Calculated properties

## Mn2SnTi (No. 225)
r2SCAN+Gutzwiller results
DFT+Gutzwiller mass renormalization: 1.25
RMS local magnetic moment along one axis on the most magnetic site (Gutzwiller approximation): 1.89 μB

## Co2Pd3Zn4 (No. 139), u: 7.3
r2SCAN+Gutzwiller with U = 7.3 eV results
DFT+Gutzwiller mass renormalization: 1.20
RMS local magnetic moment along one axis on the most magnetic site (Gutzwiller approximation): 1.27 μB

## CrNb8O7Ti (No. 123), bands: pbesol
PBEsol+Gutzwiller results
DFT+Gutzwiller mass renormalization: 1.10
Sommerfeld coefficient γ per formula unit in the Gutzwiller approximation: 27.0 mJ/(mol K²)
RMS local magnetic moment along one axis on the most magnetic site (Gutzwiller approximation): 1.96 μB